Calculations on the reaction C4H12NOSi* + H2 → C4H13NOSi + H* at a full inhibitor layer of bis(dimethylamino)dimethylsilane (bound by SiMe2(NMe2)2 + H* → SiC4H12N* + C2H7N; 1.8 per nm²) on amorphous Al₂O₃ surface with an OH density of 7.2 nm⁻² (1.11 nm² cell, gas at 10 Pa) with transition-state theory on r²SCAN+rVV10 (remark: this method missed its lab check on layers' densities and losses; an unconfirmed saddle; one patch of a glass that a learned potential made; the slab has a lower form; with estimated vibrations) yield a Arrhenius activation energy of the reaction from the adsorbed state (250 °C) of 1.93 eV, a log10 of the prefactor of the reaction from the adsorbed state in s⁻¹ (250 °C) of 13.2, a log10 of the rate constant of the reaction from the adsorbed state in s⁻¹ (250 °C) of -5.4 and a log10 of the reaction probability per collision (250 °C) of -20.7.